SnGe2Si7C2 (Cm) by PET-OMat-S (machine-learned potential) -> θ<sub>D</sub>^el 487.6 K
InGaAl2S6 (R3) by PET-OMat-S (machine-learned potential) -> bulk elastic modulus 84 GPa
ordered Cd<sub>0.5</sub>Hg<sub>0.5</sub>S (P3m1), sulfur-site phosphorus (PS) (next to 1 Cd and 3 Hg), on 1 of 18 sublattice sites by GGA-PBE -> unit cell dimension a 4.215 Å, c 6.900 Å, average of the 4 shortest interatomic distances from the doping site 2.493 Å, volumetric strain based on volume per atom -0.126 %
Ga2AsSb (P3m1), (11-20) surface, 4.2 Å film by GGA-PBE -> CBM depth below vacuum 3.71 eV
ordered GeS<sub>0.5</sub>Se<sub>0.5</sub> (P2<sub>1</sub>/m) by rev-vdW-DF2 -> cell volume per atom 22.2 Å³ per atom
YAl<sub>3</sub>N<sub>4</sub> (100) surface (C2/m), 14.8 Å slab by HSE06@PBE -> calculated direct band gap 2.213 eV
beta-tin(IV) nitride (P6<sub>3</sub>/m) by GGA-PBE (remark: doubtful: it includes the strain energy of another functional's geometry) -> formation energy 0.32 eV per atom
thallium bismuth telluride (R-3m) by revPBE -> calculated direct band gap 0.295 eV
ordered In<sub>0.4</sub>Ga<sub>0.2</sub>Al<sub>0.4</sub>P (010) surface (Cm), 6.0 Å slab by r²SCAN -> calculated band gap E<sub>g</sub> 0.83 eV
fergusonite lutetium tantalate (010) surface (C2/c), 16.3 Å slab by GGA-PBE -> surface energy 1.32 J m⁻²
ordered Cd<sub>0.5</sub>Zn<sub>0.5</sub>SnO<sub>3</sub> (R3), tin-site tantalum (TaSn) (site 1 of 2), on 1 of 8 sublattice sites by GGA-PBEsol -> calculated largest energy gap near the Fermi level 1.379 eV, calculated gap between the highest occupied and lowest unoccupied levels 0.000 eV
ordered Cd<sub>0.5</sub>Zn<sub>0.5</sub>O (010) surface (Pmc2<sub>1</sub>), 12.1 Å slab by GGA-PBE -> CBM depth below vacuum 5.03 eV